Computed values

HSE06 predicts that BaCaTaNbO6 in F-43m (+3% uniaxial strain along [001]) has a volume per atom of 13 A^3/atom.
vdW-DF gives GaBrF in P-1 a volume per atom of 24 A^3/atom.